DFT results

Q: What does DFT-r2SCAN give for an interstitial N atom in baddeleyite-type HfO2 (spin magnetic moments of 0 and 1 μB in charge states +1 and 0, respectively, metastable in charge state 0)?
A: The generalised configuration coordinate offset ΔQ between the +1 and 0 charge states is 4.79 amu^½ Å and the maximum atomic displacement between charge states +1 and 0 is 0.64 Å.

Q: What does DFT-HSE06 give for a pair made of a substitutional Sb dopant and an interstitial Cl atom in Si (M_tot = 0 μ_B at q = +2, M_tot = 1 μ_B at q = +1) (remark: one charge is never the lowest (negative U); the pair isn't bound at some charges)?
A: The generalised configuration coordinate offset ΔQ between the +2 and +1 charge states is 2.26 amu^½ Å and the maximum atomic displacement between charge states +2 and +1 is 0.34 Å.

Q: What does DFT-r2SCAN give for a Co atom occupying a Si lattice site in 4H-SiC (P63mc) (h configuration on the Si sublattice, M(q = +1) = 0 μ_B, M(q = 0) = 1 μ_B)?
A: The generalised configuration coordinate offset ΔQ between the +1 and 0 charge states is 0.74 amu^½ Å and the maximum atomic displacement between charge states +1 and 0 is 0.09 Å.

Task: estimate the DD-r2SCAN result for a P atom occupying a N lattice site in β-Si3N4 (P63/m) (N sublattice position coordinated by 3 Si atoms, mean separation 1.73 Å, total spin magnetization 1 μB (charge state +1), 0 μB (charge state 0), metastable state of the 0 defect) (remark: one charge is never the lowest (negative U)).
Answer: generalised configuration coordinate offset ΔQ between the +1 and 0 charge states 1.05 amu^½ Å and maximum atomic displacement between charge states +1 and 0 0.14 Å